Simulation summary

At the PBE level, Ti2PdPtGeSi (No. 25) ((1,1) superlattice) shows a hole effective mass mh* harmonically averaged over directions of 0.794 m_0.
At the PBE+D3 level, ordered Ba0.5Sr0.5Te0.25Se0.75 (No. 123) ((1,1) superlattice) shows a hole effective mass mh* harmonically averaged over directions of 0.419 m_0.
At the PBE level, Al2AsP (P3m1) (3 + 3 superlattice) shows a hole effective mass mh* harmonically averaged over directions of 0.359 m_0.
At the LDA level, alpha-gallium nitride shows a hole effective mass mh* harmonically averaged over directions of 0.381 m_0. In the lab, it shows a hole mass of 0.6 m_e (300 K).